First-principles data

formula, symmetry, theory, remark, net magnetic moment μ [μ_B/atom]
Li₁₀Bi₄Te₃, "P4/mmm, no. 123", r2SCAN+rVV10, -, 0.00
LiCr2Te4, C2/m, r2SCAN, -, 0.78
Ca₆MgZrIr, "P4/nmm, no. 129", r2SCAN, -, 0.00
W₃B₅, "P6̄2m, no. 189", r2SCAN, -, 0.00
Bi₂CdI₂, "R3̄m, no. 166", r2SCAN+D4, -, 0.00
orthorhombic inverse perovskite Ca₃SiO, "Pnma, no. 62", r2SCAN, -, 0.00
Ho4CSe3, Cmmm, r2SCAN, 4f moments left out, 0.00
HfI, "P4/nmm, no. 129", r2SCAN+D4, -, 0.00
Nb₄C₃S, "P6₃/mmc, no. 194", r2SCAN, -, 0.00
Li2HgSiSe4, I-42m, r2SCAN+rVV10, -, 0.00
BaMgTe2O7, Ama2, r2SCAN+rVV10, -, 0.00
YRuWO6, Pna21, r2SCAN, -, 0.11
Ni6Zn, R-3, r2SCAN, -, 0.50
Hf4CuAl4C7, R-3m, r2SCAN, -, 0.00
CaZnNI, "Pbca, no. 61", r2SCAN+rVV10, -, 0.00
AgMg₂AlTe₄, "I4̄, no. 82", HSE06, -, 0.00
CoGa, P-31m, r2SCAN, the magnetic order is undecided, 0.20
PtTe₄, "C2/m, no. 12", r2SCAN+rVV10, -, 0.00
LiTiIrSn, "F4̄3m, no. 216", r2SCAN+rVV10, -, 0.00
Cu₂ZnNiO₄, "C2/m, no. 12", r2SCAN+U, -, 0.00
Nb₃V₃O₈, "P2₁/m, no. 11", r2SCANh, -, 0.00
LiP, P3221, r2SCAN+D4, -, 0.00
BaCd₂Zn₂Se₅, "P4̄m2, no. 115", r2SCAN+rVV10, -, 0.00
Pb₂SnTa₄O₁₃, "Cm, no. 8", PBEsol, -, 0.00